DFT results

| formula | system | theory | remark | Si-I distance at the transition state (a bond that the reaction forms) [Å] | Si-Si distance at the transition state (a bond that the reaction breaks) [Å] | lower bound on the transition state's imaginary frequency [cm-1] |
|---|---|---|---|---|---|---|
| I-terminated Si(100)-(2×1), one I per dimer atom | etch step (*Si)2(*SiI)SiI + I(g) → (*Si)2SiI2 + *SiI• (I• breaking the Si-Si dimer bond), cell area 1.18 nm² | r2SCAN+rVV10 | includes the strain of a crowded layer; the saddle may be that of another motion | 2.52 | 3.06 | 30 |